Simulation summary

With rev-vdW-DF2//r²SCAN+rVV10, we obtain for the reaction N-[C4H8O]* + Mo(NtBu)2(NMe2)2 → N-Mo(NtBu)2(NMe2)* + [C4H8O]NMe2* (Mo(NtBu)2(NMe2)2 = bis(tert-butylimido)bis(dimethylamido)molybdenum) at a full inhibitor layer of butanal (bound by butanal → C4H8O*; 0.9 per nm²) on amorphous Si3N4 film surface with NH2 and NH site densities of 4.3 and 4.3 nm⁻², respectively (simulation cell cross-section 1.16 nm²) (remark: not checked against measurements; from a constrained structure, not a true saddle; its edge-sharing tetrahedra may be unusually reactive; one patch of a glass that a learned potential made; the slab has a lower form) a transition-state energy (relative to the separated reactants) of 4.14 eV.
Calculations on the reaction OH* + MeSO3H → O3SMe* + H2O (MeSO3H = methanesulfonic acid) on a-SiO2 slab with 4.1 surface OH per nm² (simulation cell cross-section 1.45 nm²) with ωB97M-V//r²SCAN+rVV10 with a CCSD(T) cluster correction (remark: r2SCAN+rVV10 missed its lab check on barriers; one patch of a glass that a learned potential made; the slab has a lower form) yield a transition-state energy (relative to the separated reactants) of -0.48 eV.
With rev-vdW-DF2//r²SCAN+rVV10, we obtain for the reaction [C4H10O3P]H* + Ru(EtCp)2 → [C4H10O3P]Ru(EtCp)* + EtCpH (Ru(EtCp)2 = bis(ethylcyclopentadienyl)ruthenium) at a full inhibitor layer of butylphosphonic acid (bound by BuPO3H2 → PC4H10O3* + ½ H2; 5.4 per nm²) on bare W(110) slab (simulation cell cross-section 1.48 nm²) (remark: not checked against measurements; from a constrained structure, not a true saddle) a transition-state energy (relative to the separated reactants) of 6.84 eV and an activation barrier (from the adsorbed state) of 7.34 eV.
Calculations on the reaction HfCp(NMe2)3 → C11H22HfN3* + H* (by C-H scission; HfCp(NMe2)3 = (cyclopentadienyl)tris(dimethylamido)hafnium) at a full inhibitor layer of butanal (bound by butanal → C4H7O* + ½ H2; 3.8 per nm²) on bare Ru(0001) slab (simulation cell cross-section 1.57 nm²) with r²SCAN+rVV10 (remark: not checked against measurements; an unconfirmed saddle) yield a transition-state energy (relative to the separated reactants) of 0.41 eV, an activation barrier (from the adsorbed state) of 1.18 eV and a shift of the transition-state energy by the inhibitor (inhibited less uninhibited surface, each at its best site) of 3.47 eV.